DFT results

| crystal | space group | system | functional | softest optical mode frequency at q = 0 (negative if unstable) [1/cm] |
|---|---|---|---|---|
| ZnPtAs | F-43m | on the lattice of MgPtAs | HSE06 | 116.3 |
| cubic FeNbF$_6$ | Fm-3m | - | PBEsol | 37.09 |
| tetragonal HfTiAg | P4/nmm | - | HSE06 | 70.53 |
| rhombohedral Na$_2$InYI$_6$ | R3 | - | r²SCAN | 31.42 |
| WPt3In2 | P4/mmm | on the lattice of WNi3In2 | r²SCAN | 82.42 |
| rock-salt ZrC | Fm-3m | +3% biaxial strain in the (110) plane | PBEsol | 360.1 |
| fluorite-type PtSn$_2$ | - | (111) biaxial strain, ε$_∥$ = +2%, ε$_⊥$ = 0 | PBEsol | 113.9 |
| Ta2NbAsP2 | Amm2 | -2% uniaxial strain along [001] | PBEsol | 137.4 |
| orthorhombic Ca$_2$SnSe$_2$S | Imm2 | +0.75% equibiaxial strain in (001) | PBEsol | 53.80 |
| orthorhombic CsKAuAs | Ama2 | - | HSE06 | 36.32 |
| SrLiZn | P4/nmm | on the lattice of SrMgZn | PET-OMat-S (machine-learned potential) | 46.39 |
| ScLu2AlO6 | C2/m | - | MACE-MPA-0 (machine-learned potential) | -78.20 |